Calculated properties

- intermetallic Cu2Ag2Al in I4/mmm: r2SCAN+SOC energy of formation -0.07 eV/atom
- MgGeS2 in P63mc: LDA energy of formation -0.79 eV/atom
- intermetallic HfMnPt2 in I4/mmm: AM05 (remark: doubtful: it includes the strain energy of another functional's geometry) energy of formation -0.73 eV/atom
- GeGaSbSe in P3m1: r2SCAN+D3(BJ) energy of formation -0.27 eV/atom
- intermetallic TaW in Pmm2: r²SCAN energy of formation 0.07 eV/atom
- Al5 Ga1 N5 P1 in P3m1: WC (remark: doubtful: it includes the strain energy of another functional's geometry) energy of formation -1.11 eV/atom
- As1 Au2 Cs3 K1 P1 in Pm: LDA energy of formation -0.55 eV/atom
- Gd2S3-type Sc2O3 in Pnma: r2SCAN+D3(BJ)-ATM energy of formation -3.77 eV/atom; vs experiment: Sc2O3 (Ia-3): formation enthalpy = -1908.7 kJ/mol (298 K)
- scheelite-type strontium tungsten oxide: HSE06 energy of formation -2.69 eV/atom; vs experiment: formation enthalpy = -398.3 kcal/mol, or -2.879 eV/atom (298 K)
- As1 In6 P3 Sb2 in C2/m: HSE06 energy of formation -0.01 eV/atom
- intermetallic Cu5ZnAl2 in Cmmm: LDA (remark: doubtful: it includes the strain energy of another functional's geometry) energy of formation -0.19 eV/atom
- intermetallic SrAlAgSn2 in I-4m2: WC (remark: doubtful: it relaxed to a cell whose proportions differ from the given one's by over 8%) energy of formation -0.33 eV/atom